Computed values

MoMg3As2S2 (P63/mmc, hexagonal) | r2SCAN, of the electrons alone, at long wavelengths | double refraction: 1.015 | optical index n: 3.416
Ti7ZrBa8O24 (I4mm, tetragonal) | r2SCANh, of the electrons alone, at long wavelengths | double refraction: 0.096 | optical index n: 2.240